vdW-DF2 run on La2Sc2InN5 [R3m] finished: calculated minimum direct band gap = 1.099 eV
PET-OMat-S+D3(BJ) (machine-learned potential) run on RbLi5Bi2 [P3m1] finished: G_VRH = 9.39 GPa, polycrystalline Young's modulus (Hill) = 24.09 GPa, elastic constant C11 = 49.69 GPa, elastic constant C12 = 11.46 GPa, elastic constant C13 = 3.54 GPa, elastic constant C33 = 34.45 GPa
r2SCAN+rVV10 run on TiMo3Se2Te6 [P3m1], uniaxial strain ∥ [1-100]: +2% finished: near-Fermi-level density of states (DOS, window half-width ≈ 0.4 eV) = 0.234 states/eV per atom, energy difference ΔE with respect to the unstrained lattice = 3.461 meV per atom, stress along the uniaxial loading direction (positive for tension) = 2.234 GPa
HSE06 hybrid DFT run on InGaPSb [P3m1], under +6.75% shear between [0001] and [1-100] finished: mean NN distance = 2.488 angstrom, shortest In–neighbor distance in the first coordination shell = 2.577 angstrom, first-shell In bond distance (max.) = 2.836 angstrom
DFT (PBEsol) run on KLi2As [R3m] (remark: doubtful: the gap is so narrow that the bands may be inverted) finished: electron effective mass = 0.14 m₀
DFT (PBEsol) run on CdHg3ZnS5 [R3m] finished: lowest zone-center optical phonon frequency (negative if imaginary) = 20.52 cm^-1
WC run on Ir2In2B [Immm], under an applied pressure of 3 GPa finished: near-Fermi-level density of states (DOS, window half-width ≈ 0.2 eV) = 0.318 states/eV per atom
WC run on Mg4S2SeTe [Amm2] finished: calculated minimum direct band gap = 1.533 eV